First-principles data

With HISS, we obtain for oxygen vacancy in amorphous In–Zn–O (In:Zn = 5:1) (174-atom model no. 5, EF = E_CBM, chemical potential from ½O₂) (remark: a learned potential made the glass; not checked against measurements; corrected for the glass's own relaxation) a min. E_f over sites (charge state +2) of 1.81 eV. Calculations on H_i in a-In-Sn-Zn-O (In:Sn:Zn = 4:1:1) (150-atom model no. 1, EF = E_CBM, chemical potential from ½H₂) with HSE06 (relaxed in HSE06) (remark: a learned potential made the glass; not checked against measurements) yield a min. E_f over sites (charge state +1) of -1.40 eV and a defect formation energy at the lowest-energy site (q = -1, only the hydride counted for q = -1) of 0.94 eV. Calculations on H_i in a-In-W-Zn-O (In:W:Zn = 3:1:2) (155-atom model no. 3, EF = E_CBM, chemical potential from ½H₂) with HSE06 (relaxed in HSE06) (remark: a learned potential made the glass; not checked against measurements; includes a lasting rearrangement of the glass) yield a most-stable-site formation energy (charge -1, OH plus two adjacent trapped electrons) of -0.59 eV. Calculations on V_O in a-In-Ga-Zn-O (In:Ga:Zn = 3:2:1) (174-atom model no. 6, EF = E_CBM, chemical potential from ½O₂) with DFT (r2SCAN) (remark: a learned potential made the glass; not checked against measurements) yield a min. E_f over sites (charge state +2) of 1.57 eV. Calculations on H_i in amorphous InGaZnO₄ with a low mass density of 5.24 g/cm³ (168-atom model no. 7, EF = E_CBM, chemical potential from ½H₂) with HISS (remark: a learned potential made the glass; not checked against measurements) yield a min. E_f over sites (charge state +1) of -0.97 eV and a defect formation energy at the lowest-energy site (q = -1, only the hydride counted for q = -1) of -0.11 eV. Calculations on an O vacancy in amorphous In2O3 (180-atom sample no. 4, Fermi level at the conduction band minimum, against ½O2) with DD-PBE0 (remark: a learned potential made the glass; not checked against measurements) yield a min. E_f over sites (charge state +2) of 1.45 eV. With DD-PBE0, we obtain for interstitial hydrogen in amorphous indium titanium oxide (In:Ti = 5:1) (155-atom model no. 6, EF = E_CBM, chemical potential from ½H₂) (remark: a learned potential made the glass; not checked against measurements; includes a lasting rearrangement of the glass) a most-stable-site formation energy (charge -1, OH plus two adjacent trapped electrons) of -0.45 eV. With hybrid DFT (HSE06), we obtain for interstitial hydrogen in amorphous tin zinc oxide (Sn:Zn = 1:2) (mean over samples, EF = Ec, versus ½H₂) (remark: a learned potential made the glass; not checked against measurements) a min. E_f over sites (charge state +1) of -1.10 eV and a defect formation energy at the lowest-energy site (q = -1, only the hydride counted for q = -1) of 0.49 eV.